Formula & Space group & System & Method & Remark & Specific surface energy [J m⁻²] & measured \\
\hline
h-TiAl2 (010) surface & - & 17.9 Å thin film & PBE & doubtful: it includes the strain energy of another functional's geometry & 1.53 & - \\
Li2ClBr & P3m1 & (11-20) surface, 16.0 Å film & MS2 & doubtful: it includes the strain energy of another functional's geometry & 0.20 & - \\
WGeSi (110) surface & I4mm, tetragonal & 4.6 Å thin film & PBEsol & - & 2.16 & - \\
iron diarsenide (FeAs2) & Pnnm, orthorhombic & (010) slab, 11.7 Å thin film & PET-OMat-S+D3(BJ) (machine-learned potential) & - & 1.75 & - \\
lithium tetrathiophosphate (Li3PS4) & I-42m, tetragonal & (100) slab, 14.0 Å thin film & LDA & doubtful: it includes the strain energy of another functional's geometry & 0.63 & - \\
MnFeB8 (manganese iron boride) & P2/m, monoclinic & (110) slab, 5.0 Å thin film & PBE & - & 1.75 & - \\
RuZnB4 (ruthenium zinc boride) & Pmm2, orthorhombic & (110) slab, 4.9 Å thin film & PET-OMat-S (machine-learned potential) & - & 0.49 & - \\
alpha-HAlO2 (010) surface & - & 7.1 Å thin film & PBEsol & - & 1.84 & HAlO2 (boehmite, Cmcm): mean surface energy 0.5 J/m² (surface enthalpy) \\
hafnium zirconate (HfZrO4) & Pc, monoclinic & (010) slab, 5.0 Å thin film & MACE-MPA-0+D3(BJ) (machine-learned potential) & - & 1.70 & - \\
cubic dilithium sulfide (110) surface & - & 6.1 Å thin film & WC & doubtful: it includes the strain energy of another functional's geometry & 0.64 & - \\
CoNiGeSi (001) surface & P21/m, monoclinic & 5.8 Å thin film & LDA & doubtful: it includes the strain energy of another functional's geometry & 2.08 & - \\
SnGeO4 (110) surface & I41md, tetragonal & 4.6 Å thin film & PBE & doubtful: it includes the strain energy of another functional's geometry & 0.75 & - \\
LaScAl2O6 (lanthanum scandium aluminum oxide) & Imm2, orthorhombic & (100) slab, 5.3 Å thin film & LDA & doubtful: it includes the strain energy of another functional's geometry & 1.47 & - \\
scandium orthoaluminate (ScAlO3) & C2/m, monoclinic & (001) slab, 6.4 Å thin film & PBE & - & 0.85 & - \\
rutile germanium(IV) oxide (110) surface & - & 15.7 Å thin film & revPBE+D3(BJ) & doubtful: it includes the strain energy of another functional's geometry & 1.36 & - \\
gamma-TiCu & P4/nmm & (100) surface, 7.8 Å film & PBE & - & 2.02 & - \\
Co2HfSi2 (cobalt hafnium silicide) & I4/mmm, tetragonal & (100) slab, 5.5 Å thin film & PET-OMat-S (machine-learned potential) & - & 2.44 & - \\
rammelsbergite (nickel diarsenide) & Pnnm, orthorhombic & (001) slab, 5.4 Å thin film & PBEsol & - & 1.30 & - \\
C54 titanium digermanide (100) surface & Fddd, orthorhombic & 6.2 Å thin film & LDA & - & 1.95 & - \\
CuO & P42/mmc & (101) surface, 10.1 Å film & PBEsol & - & 0.73 & - \\
ScInO3 (scandium indium oxide) & R3c, rhombohedral & (11-20) slab, 5.4 Å thin film & BLYP & doubtful: it includes the strain energy of another functional's geometry & 1.14 & - \\
MnRuP2 & Pmc21 & (010) surface, 18.3 Å film & PBE & - & 2.30 & - \\
Li3Sb & Fm-3m & (110) surface, 9.3 Å film & PBEsol & doubtful: it includes the strain energy of another functional's geometry & 0.59 & - \\
Ta2W3Mo intermetallic & Cmm2, orthorhombic & (010) slab, 6.8 Å thin film & PET-OMat-S (machine-learned potential) & - & 2.86 & - \\